Calculated properties

Crystal, Symmetry, Functional, Result, experiment
CuNpTe₂, No. 14, "an independent-particle absorption spectrum (r²SCAN, shifted to HSE06's gap)", calculated absorption onset relative to the band gap 0.08 eV; birefringence at 589 nm 0.349; RI at 589 nm 3.57, -
hcp Cd, -, PBEsol, logarithmic average phonon frequency ω_log 6.3 meV; intrinsic London penetration depth 30 nm; ξ_0 (clean limit) 8255 nm; electron–phonon coupling constant times mean square phonon energy 31 meV², -
Fe₃Al, No. 139, r2SCAN, calculated band gap 0.00 eV, "Fe3Al (Fm-3m): band gap = 0 eV (metallic, no gap)"
CuFeO₃, No. 10, r²SCAN+U, volume 10.1 Å^3/atom, -